Simulation summary

Crystal; Space group; Case; Method; Remark; Result
monoclinic SnZrTe4; P2/m; -; rSCAN; doubtful: it includes the strain energy of another functional's geometry; energy of formation -0.5 eV/atom
monoclinic Ti5Te2Se2; C2/m; (100) biaxial strain, ε_∥ = -3.6%, ε_⊥ = 0; DFT (PBEsol); -; "density of states within about 0.2 eV of the Fermi level 0.654 states/eV per atom; energy relative to the unstrained cell 31.05 meV/atom; mean in-plane stress, positive in tension -8.191 GPa"
monoclinic AlInS3; Cm; under uniaxial strain of -2% in the [010] direction; GW (G0W0 from PBE); -; computed band gap 1.8 eV
cubic ZrHfSrPbO6; F-43m; -; DFT (PBEsol); -; lowest optical phonon at the zone centre (negative if imaginary) -176.8 cm⁻¹